| compound | system | method | remark | decadic logarithm of the rate coefficient in s⁻¹ for reaction out of the adsorbed state at 250 °C |
|---|---|---|---|---|
| amorphous SiO2 surface with an OH density of 4.1 nm⁻² | reaction Mo(CO)6 → Mo(CO)5* + CO at a full inhibitor layer of acetic acid (bound by AcOH + OH* → C2H3O2* + H2O; 3.4 per nm²), A = 1.45 nm², P = 10 Pa | transition-state theory on optB88-vdW//r2SCAN+rVV10 | not checked against measurements; one patch of a glass that a learned potential made; the slab has a lower form; with estimated vibrations | -0.9 |
| amorphous Si3N4 with 4.3 NH2 and 4.3 NH per nm² | reaction Ru(tmm)(CO)3 → Ru(tmm)(CO)2* + CO (Ru(tmm)(CO)3 = tricarbonyl(trimethylenemethane)ruthenium) at a full inhibitor layer of acetylacetone (enol) (bound by Hacac + NH2* → C5H7O2* + NH3; 3.4 per nm²), 1.16 nm² cell, gas at 10 Pa | transition-state theory on ωB97M-V//r2SCAN+rVV10 | not checked against measurements; from a constrained structure, not a true saddle; its edge-sharing tetrahedra may be unusually reactive; one patch of a glass that a learned potential made; the slab has a lower form; with estimated vibrations | -47.2 |